DFT results

Within ωB97M-V//r2SCAN+rVV10, PCl3 adsorbed on amorphous SiO2 with 4.1 OH per nm² (coverage 0.69 per nm², intact) (remark: the same calculation in r2SCAN+rVV10 missed its lab check; one small patch, and a learned potential made the glass; the surface is metastable, as it has a lower form) is found to have an adsorption energy (negative if bound) of -0.67 eV.